First-principles data

## cubic Ti3Sn in Pm-3m, No. 221, chromium substitutional on tin, substitution level 1/8
N12 results
average DOS within approximately ±0.4 eV of the Fermi level: 1.410 states/eV per atom

## B2 CoFe
LAK results
average DOS within approximately ±0.4 eV of the Fermi level: 0.347 states/eV per atom
near-E_F spin polarization: -30.51 %
highest spin moment of any atom: 3.104 Bohr magnetons
experimental value: ordered moment 2.9 μB (for Fe, ordered alloy, neutron diffraction and magnetometer)

## monoclinic CaAgGe2 in P21/m, No. 11
HISS results
average DOS within approximately ±0.2 eV of the Fermi level: 0.199 states/eV per atom

## monoclinic Pt2Ni5 in C2/m, No. 12
SevenNet-l3i5 (machine-learned potential) results
average volume per atom: 12.3 Å³/atom

## hexagonal TiCuAl in P-6m2, No. 187, neutral vacancy on the titanium sublattice, 36 atoms per supercell, pure elements as reference
r2SCAN results
defect formation enthalpy ΔH_f: 2.76 eV

## tetragonal Hf5C4N in I4/m, No. 87, (001) surface, t_film = 6.9 Å
r2SCAN+SOC results
average DOS within approximately ±0.2 eV of the Fermi level: 0.163 states/eV per atom

## monoclinic La3BiO3 in C2/m, No. 12
MACE-MPA-0 (machine-learned potential) results
Hill shear modulus: 26.19 GPa
Young's modulus (Voigt–Reuss–Hill average): 70.24 GPa
polycrystalline Poisson's ratio ν (Hill average): 0.341

## rhombohedral bismuth(III) telluride in R-3m, No. 166, manganese substitutional on bismuth, substitution level 1/14
rVV10 results
total spin magnetic moment of the cell: 4 Bohr magnetons
highest spin moment of any atom: 3.916 Bohr magnetons